First-principles data

Ge₃Si₃N₈ (C2), neutral interstitial Si (Siᵢ), 28-atom cell, from the pure elements | PBE+D3(BJ) (remark: doubtful: it includes the strain energy of another functional's geometry) | formation energy E_f 6.13 eV
Si2GeSn (R3m), neutral Sn vacancy, 52-atom cell, from the pure elements | MACE-MPA-0 (machine-learned potential) | formation energy E_f 1.13 eV
2H-WS₂ (P6₃/mmc), neutral W vacancy (V_W), under +2.4% of biaxial strain in the (0001) plane, 24-atom cell, W-rich | r2SCAN+D3(BJ) (remark: doubtful) | formation energy E_f 6.48 eV
HfTaCN (R3m), neutral C on the N site (C_N), 28-atom cell, from the pure elements | PET-OMat-S (machine-learned potential) | formation energy E_f 1.11 eV
TaMoS₃Te (P3m1), neutral Te vacancy (V_Te), 24-atom cell, from the pure elements | LDA (remark: doubtful: it includes the strain energy of another functional's geometry) | formation energy E_f 2.50 eV
AgInCr₄Se₈ (F-43m), neutral Ag on the Se site (Ag_Se) (next to 3 Cr and 1 In), 28-atom cell, from the pure elements | PET-OMat-S (machine-learned potential) | formation energy E_f 2.46 eV
HfTiSe₂Te₂ (P3m1), neutral Ti on the Hf site (Ti_Hf), 24-atom cell, from the pure elements | SevenNet-0 (machine-learned potential) (remark: doubtful: it includes the strain energy of another functional's geometry) | formation energy E_f 0.34 eV
Cd3Zn5S4Se4 (P1), neutral Zn-on-Cd antisite (site 1 of 3), 32-atom cell, from the pure elements | MACE-MPA-0 (machine-learned potential) | formation energy E_f -0.25 eV